Simulation summary

crystal, space group, case, observed, method, result
Ca3Sr3As4P2, "P-62m, hexagonal", -, -, r2SCAN meta-GGA, crystallographic density D_x 3.709 g/cm^3; avg. NN distance r_NN 2.775 Å; unit-cell parameter a 8.032 Å; length of lattice vector c 5.968 Å; average of the 6 shortest interatomic distances from the Ca site 3.070 Å
HgCuSTe, "R3m, rhombohedral", -, -, r2SCAN meta-GGA, crystallographic density D_x 7.061 g/cm^3; avg. NN distance r_NN 2.433 Å; unit-cell parameter a 4.011 Å; length of lattice vector c 42.91 Å; average of the 4 shortest interatomic distances from the Cu site 2.445 Å
Ta2W2Re, "I4mm, tetragonal", -, -, r2SCAN meta-GGA, crystallographic density D_x 18.56 g/cm^3; avg. NN distance r_NN 2.746 Å; unit-cell parameter a 3.193 Å; length of lattice vector c 16.07 Å; average of the 8 shortest interatomic distances from the Re site 2.752 Å
NaHHfF6, "P1, triclinic", -, -, DFT (PBEsol), crystallographic density D_x 4.248 g/cm^3; avg. NN distance r_NN 1.708 Å; lattice parameter b 5.201 Å; length of lattice vector c 5.219 Å; average of the 7 shortest interatomic distances from the Na site 2.456 Å
ordered In0.5Al0.5O, "Pna21, orthorhombic", -, -, HSE06 hybrid DFT, crystallographic density D_x 4.456 g/cm^3; avg. NN distance r_NN 1.892 Å; unit-cell parameter a 5.673 Å; lattice parameter b 8.130 Å; length of lattice vector c 5.617 Å; average of the 4 shortest interatomic distances from the In site 2.717 Å
ordered BaS0.75Se0.25, "Pm-3m, cubic", -, -, r2SCAN meta-GGA, crystallographic density D_x 4.413 g/cm^3; avg. NN distance r_NN 3.242 Å; unit-cell parameter a 6.484 Å; average of the 6 shortest interatomic distances from the Ba site 3.242 Å
Ga7AsSb6, "R3m, rhombohedral", -, -, r2SCAN meta-GGA, crystallographic density D_x 5.485 g/cm^3; avg. NN distance r_NN 2.609 Å; unit-cell parameter a 4.294 Å; length of lattice vector c 73.57 Å; average of the 4 shortest interatomic distances from the Ga site 2.629 Å
InGaV2O8, "C2/m, monoclinic", -, -, r2SCAN meta-GGA, crystallographic density D_x 4.601 g/cm^3; avg. NN distance r_NN 1.761 Å; unit-cell parameter a 8.346 Å; lattice parameter b 5.646 Å; length of lattice vector c 6.347 Å; angle β between the conventional lattice vectors a and c 90.03 °
zinc blende BeS, "F-43m, cubic", +2% axial strain in the [110] direction, "unstrained BeS (ZnS type, F-43m): density 2.36 g/cm³", r2SCAN meta-GGA, crystallographic density D_x 2.330 g/cm^3; avg. NN distance r_NN 2.109 Å; minimum first-shell distance around Be 2.109 Å; longest Be bond length in the first coordination shell 2.128 Å; strain averaged over the two transverse directions -0.404 %
NaScO2, "P63/mmc, hexagonal", -, -, r2SCAN meta-GGA, crystallographic density D_x 3.534 g/cm^3; avg. NN distance r_NN 2.206 Å; unit-cell parameter a 3.149 Å; length of lattice vector c 10.94 Å; average of the 6 shortest interatomic distances from the Sc site 2.128 Å
PdNiSi4, R-3m, -, -, r2SCAN meta-GGA, crystallographic density D_x 5.286 g/cm^3; avg. NN distance r_NN 2.365 Å; unit-cell parameter a 3.938 Å; length of lattice vector c 19.47 Å; average of the 8 shortest interatomic distances from the Pd site 2.469 Å
ZrIrCoAl, "F-43m, cubic", -, -, r2SCAN meta-GGA, crystallographic density D_x 10.15 g/cm^3; avg. NN distance r_NN 2.697 Å; unit-cell parameter a 6.228 Å; average of the 8 shortest interatomic distances from the Zr site 2.697 Å